Calculated properties

OH-terminated amorphous SiO2 (4.1 OH nm⁻²), reaction WF6 → WF5* + F* at a full inhibitor layer of bis(dimethylamino)dimethylsilane (bound by SiMe2(NMe2)2 + H* → SiC4H12N* + C2H7N; 2.1 per nm²), 1.45 nm² supercell by r²SCAN+rVV10 (remark: an unconfirmed saddle; one patch of a glass that a learned potential made; the slab has a lower form) → atoms-in-molecules (AIM) charge of the reacting Si atom at the transition state 3.34 e, atoms-in-molecules (AIM) charge of the reacting O atom at the transition state -1.17 e, atoms-in-molecules (AIM) charge of the reacting W atom at the transition state 3.44 e, atoms-in-molecules (AIM) charge of the reacting F atom at the transition state -0.82 e